First-principles data

[PET-OMat-S+D3(BJ) (machine-learned potential)] CsKLaBiS4 [P2/m]: min. optical phonon freq. at Γ (imag. as negative) = 35.38 cm-1
[DFT-PBEsol] Ba2P2O5 [P4/mmm]: min. optical phonon freq. at Γ (imag. as negative) = -650.5 cm-1
[SevenNet-0 (machine-learned potential)] Hf5C4Se [R-3m]: min. optical phonon freq. at Γ (imag. as negative) = 55.84 cm-1
[PET-OMat-S (machine-learned potential)] IrCuNi2Al4 [R-3m]: min. optical phonon freq. at Γ (imag. as negative) = 78.50 cm-1
[PET-OMAD-S (machine-learned potential)] Ta12AlSi5C6 [P-62m]: min. optical phonon freq. at Γ (imag. as negative) = 73.32 cm-1
[BEEF-vdW] CaZrTeO6 [P312]: min. optical phonon freq. at Γ (imag. as negative) = 83.79 cm-1
[SevenNet-l3i5 (machine-learned potential)] Ru3IrGa4 [R-3m]: min. optical phonon freq. at Γ (imag. as negative) = 81.59 cm-1
[DFT (LDA)] P2Te3 [C2/m]: min. optical phonon freq. at Γ (imag. as negative) = 70.86 cm-1
[PET-OMat-S (machine-learned potential)] Sc4Si2N [I4/mmm]: min. optical phonon freq. at Γ (imag. as negative) = 134.5 cm-1
[DFT-HSE06] MoAl8 [I4/mmm]: min. optical phonon freq. at Γ (imag. as negative) = 97.82 cm-1
[DFT-PBEsol] Na2Al2As3 [P2_1/c], biaxial ε_∥ = -2.4%, (010) plane: min. optical phonon freq. at Γ (imag. as negative) = 30.66 cm-1
[DFT (LDA)] Pt3PdNi4 [P4mm]: min. optical phonon freq. at Γ (imag. as negative) = 60.99 cm-1
[rev-vdW-DF2] GeBi2Sb2Te7 [P-3m1]: min. optical phonon freq. at Γ (imag. as negative) = 12.00 cm-1
[MACE-MPA-0 (machine-learned potential)] B4N2PAs [Cm]: min. optical phonon freq. at Γ (imag. as negative) = 200.1 cm-1
[DFT-r2SCAN] Zn4Cu3 [I4/mmm]: min. optical phonon freq. at Γ (imag. as negative) = 88.55 cm-1
[r²SCAN+D3(BJ)] C4H16Cl4FeN2 [P2_1/c], at 1 gigapascals: min. optical phonon freq. at Γ (imag. as negative) = 34.74 cm-1